At the Stillinger-Weber (force field) level, trigonal S3SeTe4Zn8 (P3m1) shows a mean atomic volume of 25 A^3/atom.
At the HSE06 level, Ba3Bi2Se6 (R-3m) (on the lattice of Sr3Bi2Se6) shows a calculated min. direct gap of 1.055 eV.
According to HSE06, tetragonal Ag2NiSi (I4/mmm) has a wavenumber of the lowest-lying optical phonon at the Brillouin zone centre (negative if imaginary) of -95.27 cm⁻¹.
According to r2SCAN, orthorhombic CaS3Sn (Pnma) (remark: without LO-TO splitting) has a highest Γ-point phonon frequency of 331 cm⁻¹.